First-principles data

According to DD-RSH-CAM, a nitrogen substitutional on carbon in LiCO₂ (P2₁/c, monoclinic) (site fraction 1/8) has a calculated gap between filled and empty levels of 6.087 eV, a net spin moment of the cell of 1 μB and a largest spin moment on one atom of 0.385 μB.